DFT results

- rutile SnO$_2$, Ga on the Sn site paired with N on the O site, charge -1, spin 1/2, about C2v symmetry, nucleus: O with 3 Sn at 2.04 to 2.09 Å, 2.71 Å from the atom with the most spin: r²SCAN on HSE06 geometries (remark: in a test radical the isotropic part was over 25% off the all-electron value) isotropic ¹⁷O hyperfine coupling a 6.72 MHz, axial ¹⁷O hyperfine coupling b (A∥ = a + 2b) -1.32 MHz
- reaction Rh(acac)3(g) + 15/16 Si2H6(g) → Rh(s) + 15/8 SiH3OC(CH3)(CHC(CH3)(O))(g) + 9/8 CHCOH(g) + 1.406 C2H4(g) + 9/16 CO2(g), acac: acetylacetonate: ωB97M(2) with measured sublimation enthalpies (remark: the same calculation in ωB97M-V missed its lab check) reaction enthalpy at 298 K 2.85 eV